Calculated properties

Q: What does PBE give for In3Al2N2As3 (Cm)?
A: The enthalpy of formation is -0.22 eV per atom.

Q: What does PBE give for a V_Si⁰ center (site 1 of 4) in Si (P-1) (32-atom cell, from the pure elements) (remark: doubtful: it includes the strain energy of another functional's geometry)?
A: The defect formation enthalpy ΔH_f is 2.52 eV.